interstitial O in amorphous In-Ga-Zn oxide (In:Ga:Zn = 3:2:1) (at a site where it rests at charge 0 as a peroxide ion, with O bonded to Zn at 2.10 Å, In at 2.13 Å, In at 2.37 Å, and O bonded to Ga at 2.08 Å, In at 2.27 Å, In at 2.58 Å) was studied in HSE (remark: a learned potential made the glass; not checked against measurements, and a related check on crystals missed; a single hole may be bound too weakly; one site in one model), where its transition level ε(0/-) measured down from the CBM equals 0.18 eV, its transition level ε(-/2-) measured down from the CBM equals 1.29 eV, its transition level ε(0/-) measured from the VBM equals 2.01 eV and its transition level ε(-/2-) measured from the VBM equals 0.89 eV.
a substitutional nitrogen impurity (N_O) in amorphous InGaZnO4 prepared by melt quenching at 270 K/ps (on a host O site, original nearest neighbours Ga (1.90 Å), Ga (2.04 Å), In (2.12 Å) and In (2.30 Å)) was studied in HSE06 (relaxed in HSE06) (remark: a learned potential made the glass; not checked against measurements, and a related check on crystals missed; the RPA puts such levels lower in energy; one site in one model), where its transition level ε(+/-) measured down from the CBM equals 0.61 eV.
Within r²SCAN, O_i in a-In-Ga-O (In:Ga = 2:1) (site that at defect charge 0 hosts a peroxo group, with two O–In bonds of 2.10 and 2.12 Å from one O and two of 2.27 and 2.33 Å from the other) (remark: a learned potential made the glass; not checked against measurements, and a related check on crystals missed; a single hole may be bound too weakly; one site in one model) is found to have a transition level ε(0/-) measured down from the CBM of 0.36 eV, a transition level ε(-/2-) measured down from the CBM of 0.90 eV, a transition level ε(0/-) measured from the VBM of 1.14 eV and a transition level ε(-/2-) measured from the VBM of 0.60 eV.
Within r2SCAN+rVV10, oxygen–nitrogen-vacancy complex, with oxygen on the boron sublattice, in a free-standing hexagonal BN monolayer (remark: the electrons may not be bound; the conduction band edge is a weakly bound state; an unsure charge correction; such values missed their lab check) is found to have a transition level ε(-/2-) measured down from the CBM of -0.85 eV.
Within r²SCAN, O vacancy in amorphous In–Ga–Zn–O with a cation ratio In:Ga:Zn of 1:1:2 (162-atom model no. 5) (remark: a learned potential made the glass; not checked against measurements; the RPA puts such levels lower in energy) is found to have an E_CBM − ε(+2/0), each charge state in its own ground-state site of -0.05 eV.
Within DD-PBE0, an interstitial O2 molecule in amorphous In-Zn oxide (In:Zn = 1:3) (at a site beside a void where it rests at charge -1 as a superoxide ion, with O bonded to Zn at 2.15 Å, Zn at 2.31 Å, and O bonded to Zn at 2.06 Å, Zn at 2.21 Å) (remark: a learned potential made the glass; not checked against measurements, and a related check on crystals missed; one site in one model) is found to have a transition level ε(-/2-) measured down from the CBM of 0.60 eV.
the V_O-2H complex in a-InGaZnO with In:Ga:Zn = 10:1:1 (site mean) was studied in HSE06 (relaxed in HSE06) (remark: a learned potential made the glass; not checked against measurements; the RPA puts such levels lower in energy), where its transition level ε(2+/0) measured down from the CBM equals -1.00 eV and its energy separation E_C − E_T for the +2/0 transition, each charge state having made any downhill hop equals -0.88 eV.
Within HISS, one H trapped in an O vacancy in amorphous In2O3 (site mean) (remark: a learned potential made the glass; not checked against measurements; only 7 of 21 sites gave a value; leaves out sites that trap nothing, so probably too deep for the whole film; some of its traps are shallow in r2SCAN, and may ionise in a larger cell) is found to have a transition level ε(+/-) measured down from the CBM of -0.87 eV and an energy separation E_C − E_T for the +1/-1 transition, each charge state having made any downhill hop of -1.04 eV.
O_i in a-In-Zn-O (In:Zn = 5:1) (site where the 0 charge state forms a peroxide anion, one O coordinated to three In at 2.19, 2.20 and 2.64 Å, the other to two In at 2.13 and 2.29 Å) was studied in DD-PBE0 (remark: a learned potential made the glass; not checked against measurements, and a related check on crystals missed; a single hole may be bound too weakly; one site in one model), where its transition level ε(-/2-) measured down from the CBM equals 0.80 eV and its transition level ε(-/2-) measured from the VBM equals 1.74 eV.
hydrogen interstitial (H_i) in a-In-Ga-Zn-O with In:Ga:Zn = 1:4:1 (average over samples) was studied in HISS (remark: a learned potential made the glass; not checked against measurements; some of its traps are shallow in r2SCAN, and may ionise in a larger cell), where its E_CBM − ε(+1/-1), each charge state in its own ground-state site equals 0.05 eV.
Within HSE, an O vacancy in amorphous In-Ga oxide (In:Ga = 1:1) (mean over 3 sites with 3 Ga around the O site) (remark: a learned potential made the glass; not checked against measurements; the RPA puts such levels lower in energy; some of its traps are shallow in r2SCAN, and may ionise in a larger cell) is found to have a transition level ε(2+/0) measured down from the CBM of -0.47 eV, an energy separation E_C − E_T for the +2/0 transition, each charge state having made any downhill hop of -0.72 eV and an E_c − E_t(+2/0), both charges kept at one site of -0.07 eV.
O_i in a-In-Ga-O (In:Ga = 1:2) (site mean) was studied in HISS (remark: a learned potential made the glass; not checked against measurements, and a related check on crystals missed), where its transition level ε(0/2-) measured down from the CBM equals 1.67 eV and its transition level ε(0/2-) measured from the VBM equals 2.22 eV.